{"formula": "substitutional As on the Ga site near the interface of Al₂O₃ on cation-terminated In₀.₅Ga₀.₅As(001)", "case": "0.6 Å into the In0.5Ga0.5As from interface 1, the upper cation-terminated (001) face of In0.5Ga0.5As against Al2O3, at a site bonded to 2 As + 2 O, Fermi level at the VBM of In0.5Ga0.5As, against grey As and α-Ga", "xc": "hybrid DFT (HSE06)", "remark": "one site in one model; a hybrid's energy for a metal is a doubtful reference; not checked against measurements", "formation energy (charge +2) [eV]": 1.10, "formation energy (charge -1) [eV]": 3.51, "formation energy (charge -2) [eV]": 5.13}
{"formula": "near-interface Ge vacancy in SiO₂/Si₀.₇₅Ge₀.₂₅(001) (Si₀.₇₅Ge₀.₂₅ pseudomorphic to Si)", "case": "2.1 Å into the Si₀.₇₅Ge₀.₂₅ from interface 1, site bonded to 1 Ge + 3 Si, EF at the Si₀.₇₅Ge₀.₂₅ VBM, vs. Ge", "xc": "DFT (r2SCAN)", "remark": "one site in one model; the defect moves or rebonds away from this site; includes a wider rearrangement of the stack; its rebonding leaves an atom further out short of a bond; not checked against measurements", "formation energy (charge +1) [eV]": 2.29, "formation energy (charge -1) [eV]": 2.11}
{"formula": "CH2C adsorbed on Al-terminated D023-ZrAl3(110)", "xc": "r²SCAN+rVV10//rev-vdW-DF2", "remark": "the same calculation in rev-vdW-DF2 missed its lab check", "formation energy (against CH4(g) and H2(g)) [eV]": 2.55}
{"formula": "HCO adsorbed on Si-terminated HfSi(210) (axes b < c < a)", "xc": "RPBE//rev-vdW-DF2", "remark": "the same calculation in rev-vdW-DF2 missed its lab check", "formation energy (against CH4(g), H2O(g) and H2(g)) [eV]": 1.58}
{"formula": "AlCpCl adsorbed on Al/Cu-terminated θ-CuAl2(101)", "xc": "rev-vdW-DF2", "remark": "this method missed its lab check", "formation energy (against Al(s), CH4(g), HCl(g) and H2(g)) [eV]": 3.58}
{"formula": "SiH3SiHSiH3 adsorbed on Ni/Si-terminated NiSi(111) precovered with 1.9 (EtCp) per nm²", "case": "1.54 nm² cell", "xc": "RPBE//rev-vdW-DF2", "remark": "the same calculation in rev-vdW-DF2 missed its lab check on clean surfaces", "formation energy (against SiH4(g) and H2(g)) [eV]": -0.14}
{"formula": "interstitial O near the a-Al₂O₃/a-InGaZn₄O₇ interface", "case": "site 5.7 Å deep on the a-InGaZn₄O₇ side of interface 1, coordination 1 Ga + 2 Zn for q = +1, 3 Ga for q = -2, EF at the a-InGaZn₄O₇ VBM, chemical potential from molecular O₂", "xc": "HISS", "remark": "one site in one model; the defect moves or rebonds away from this site; not checked against measurements", "formation energy (charge +1) [eV]": -0.75, "formation energy (charge 0) [eV]": 0.82}
{"formula": "atomic C adsorbed on Al/Cu-terminated η2-CuAl(001) (axes b < c < a)", "xc": "rev-vdW-DF2", "remark": "this method missed its lab check", "formation energy (against CH4(g) and H2(g)) [eV]": 2.40}
{"formula": "CH3CH adsorbed on Ir(100)", "xc": "optB88-vdW//rev-vdW-DF2", "remark": "the same calculation in rev-vdW-DF2 missed its lab check", "formation energy (against CH4(g) and H2(g)) [eV]": 0.79}
{"formula": "V_O near the SiO₂/4H-SiC(11̄00) interface", "case": "1.3 Å into the amorphous SiO2 from interface 1, at a site bonded to 2 Si, Fermi level at the VBM of 4H-SiC, against O2 molecules", "xc": "hybrid DFT (HSE06)", "remark": "one site in one model; its rebonding leaves an atom further out short of a bond; not converged with the cell's size; not checked against measurements", "formation energy (charge +2) [eV]": 5.31}
{"formula": "interstitial H near the interface of amorphous Al2O3 on monolayer WSe2", "case": "3.3 Å into the amorphous Al2O3 from interface 2, bonded to 1 O at charge +1, bonded to 2 Al at charge -1, Fermi level at the VBM of monolayer WSe2, against H2 molecules", "xc": "HISS", "remark": "one site in one model; includes a wider rearrangement of the stack; not checked against measurements", "formation energy (charge +1) [eV]": -1.27}
{"formula": "SiI₂N(CH₃)₂ on the Si-terminated (110) surface of Mo₅Si₃", "xc": "optB88-vdW//rev-vdW-DF2", "remark": "the same calculation in rev-vdW-DF2 missed its lab check; some starts fell apart, so it may be short-lived", "formation energy (against CH4(g), NH3(g), SiH4(g), HI(g) and H2(g)) [eV]": -1.76}
{"formula": "H_i in a-Al-Sn-Zn-O (Al:Sn:Zn = 1:2:4)", "case": "mean over 5 sites with 2 neighbouring Zn, EF at the conduction-band minimum, referenced to ½H₂", "xc": "hybrid DFT (HSE06)", "remark": "a learned potential made the glass; not checked against measurements", "formation energy (charge -1, counting only the hydride at -1) [eV]": 0.85}
{"formula": "Ni(CH₂CHCH₂)(ads) on NiSi₂(111) with Si termination and a precoverage of 7.8 Si/nm²", "case": "1.15 nm² surface supercell", "xc": "RPBE//rev-vdW-DF2", "remark": "the same calculation in rev-vdW-DF2 missed its lab check on clean surfaces; the surface itself rearranges", "formation energy (against Ni(s), CH4(g) and H2(g)) [eV]": 2.82, "change in adsorption energy from the clean surface (positive if weaker) [eV]": 0.35}
{"formula": "atomic hydrogen adsorbed on ruthenium (101̄5) with boron preadsorbed at 23.6 atoms/nm²", "case": "1.35 nm² surface supercell", "xc": "optB88-vdW//rev-vdW-DF2", "remark": "the same calculation in rev-vdW-DF2 missed its lab check on clean surfaces; the search may have missed a lower arrangement of the layer", "formation energy (against H2(g)) [eV]": -0.63, "change in adsorption energy from the clean surface (positive if weaker) [eV]": -0.02}
{"formula": "substitutional H on an O site in amorphous indium tin oxide (In/Sn = 5/1)", "case": "averaged across sites, EF at the CBM, relative to half the O₂ and half the H₂ energies", "xc": "HISS", "remark": "a learned potential made the glass; not checked against measurements", "formation energy (charge +1) [eV]": 3.06}